| Compound | Space group | Functional | Remark | CdAl4P4S–CdAl4As4S mixing energy (R3m endmembers as reference) [meV atom⁻¹] |
|---|---|---|---|---|
| monoclinic CdAl4As2P2S | Pm, monoclinic | PBEsol+D3(BJ) | doubtful: it includes the strain energy of another functional's geometry | 4.085 |
| monoclinic Cd2Al8As7PS2 | Pm, monoclinic | DFT-HSE06 | doubtful: it includes the strain energy of another functional's geometry | 1.471 |